DFT results

Task: estimate the r2SCAN result for an O atom (bonded to 2 Ga and 1 Zn; 2.54 Å from the defect) at an O vacancy holding one H (charge +1; as H on metal; the missing O was bonded to 1 In, 1 Ga and 1 Zn; nearest metals Ga at 2.0 Å, In at 2.1 Å, Zn at 2.7 Å, In at 3.1 Å and Ga at 3.4 Å) in a-InGaZnO4 cooled at a rate of 270 × 10¹² K/s (remark: not checked against measurements; a learned potential made the glass; without the cell's charged background, about 0.2 eV higher per unit of positive charge; with the core hole its sign may differ).
Answer: O 1s XPS binding energy shift (initial-state approximation) referenced to the mean of all O sites in the defect-free film 0.24 eV and initial-state O 1s core-level binding energy shift relative to the same atom in the defect-free structure 0.14 eV